## CoIrSi$_{2}$(100) in P2$_{1}$, 13.7 Å film
PBEsol results
surface energy σ: 2.55 J m⁻²

## As$_{2}$CoNiSi$_{2}$(11-20) in R3m, 4.1 Å film
LDA results
work function φ: 4.88 eV

## Ag$_{3}$Ti(111) in Pm-3m, 7.1 Å film
PBEsol results
magnetic moment per atom: 0.47 Bohr magnetons per atom

## Si$_{4}$TaTiV$_{2}$ in Pmm2
PET-MAD-S 1.6 (machine-learned potential) results
remark: doubtful: it relaxed to a cell whose proportions differ from the given one's by over 8%
average volume per atom: 14.0 Å³/atom